Computed values

1. Mg7AlO7 (No. 123): DFT-r2SCAN bulk modulus B 142 GPa
2. Ba2Ta2O7 (No. 71): DFT-r2SCAN bulk modulus B 122 GPa